Computed values

A Ti-for-Ga substitution in gallium phosphide (spin-polarized, total moment 1 μB at charge state 0 and 2 μB at charge state -1) was studied in DFT-r2SCAN, where its total mass-weighted distortion ΔQ (0/-1) equals 0.95 amu^½ Å and its largest atomic displacement between the 0 and -1 charge states equals 0.03 Å.
Within PBEsol on rescaled r2SCAN geometries, an excess fluorine atom in a-W₃₆Si₁₄N₅₀ (in one cell, at the highest saddle of the easiest endless path, with nearby atoms W 2.11, N 2.20, N 2.25, W 2.29, N 2.30, W 2.48 Å away, without zero-point energy) (remark: not checked against measurements; the glass itself settled at a site, which makes this unsure; a most stable site has a host atom moved to another place, and a lower one may have been missed; an unconverged hop may be higher; for H in metallic glasses such barriers are mostly above the measured ones; a learned potential made the glass) is found to have an activation energy for diffusion Q_d of 3.35 eV.